Calculations on BaHfS3 in P4mm with WC yield a calculated minimum direct band gap of 0.918 eV.

With HSE06@PBE, we obtain for Ge3N4 in I-43d a calculated energy gap of 2.96 eV.

With PBE, we obtain for Ti3CN2 in P-3m1 an a-axis length of 3.025 Å, a length of lattice vector c of 7.409 Å, a crystal density of 5.192 g/cm^3, a mean distance to the closest neighbouring atom of 2.128 Å, a minimum first-shell coordination distance d_min of Ti of 2.123 Å and a maximum distance from Ti to its first-shell neighbors of 2.162 Å.

With r2SCAN, we obtain for ordered Ge0.25Si0.75O2 in C2/m (+2% uniaxial deformation along [001]) an electron band mass of 0.47 m₀.

With PBEsol, we obtain for Li2TaPO6 in R3 an electron band mass of 1.34 m₀.

With PBEsol, we obtain for rutile MgF2 (-2.4% (001) biaxial strain) a ΔE vs. the undeformed cell of 7.489 meV atom⁻¹ and a mean in-plane stress (negative in compression) of -4.691 GPa.

Calculations on Ba2S3 in I41md (+4.5% uniaxial deformation along [001]) with PBEsol yield an electron band mass of 0.60 m₀.

With r2SCAN, we obtain for ordered Hf0.5Zr0.5N in Pmma (-2.4% (010) biaxial strain) a near-Fermi-level density of states (DOS, window half-width ≈ 0.2 eV) of 0.230 states/eV per atom, a ΔE vs. the undeformed cell of 27.09 meV atom⁻¹ and a mean in-plane stress (negative in compression) of -15.61 GPa.

With PBEsol, we obtain for ordered Sn0.25Si0.75O2 in P2/m (-1.6% (001) biaxial strain) a maximum distance from Si to its first-shell neighbors of 1.811 Å and a lattice strain Δd/d_0 of the (001) planes of 1.616 %.

Calculations on TiTaRu2 in P4/mmm (shear strain of +1.5% between the [100] and [001] directions) with PET-MAD-S 1.6 (machine-learned potential) yield a ΔE vs. the undeformed cell of 0.962 meV atom⁻¹ and a shear stress component of 1.315 GPa.

With LDA, we obtain for Mn3CuAs2 in P4mm a calculated energy gap of 0.00 eV.

Calculations on WSeTe in P-6m2 (+3% biaxial strain in the (0001) plane, other dimensions held) with PET-OMat-S+D3(BJ) (machine-learned potential) yield a ΔE vs. the undeformed cell of 23.90 meV atom⁻¹ and a mean in-plane stress (negative in compression) of 5.364 GPa.

With PBEsol, we obtain for Si3C2Ge in Imm2 (-4.5% biaxial strain in the (001) plane) (remark: doubtful) a ΔE vs. the undeformed cell of 51.62 meV atom⁻¹.

Calculations on RuCu in C2/m with MACE-MPA-0 (machine-learned potential) yield a formation energy of 0.22 eV per atom.

Calculations on Cr6RuPdN2 in P4/mmm with PBE yield a near-Fermi-level density of states (DOS, window half-width ≈ 0.2 eV) of 1.068 states/eV per atom, a spin polarisation of the electronic states near the Fermi level of 19.15 % and a largest local spin magnetic moment μ_spin of 2.311 Bohr magnetons.

Calculations on SnSi7 in Pmm2 with r2SCAN (remark: without LO-TO splitting) yield a top zone-centre optical mode of 503 cm^-1.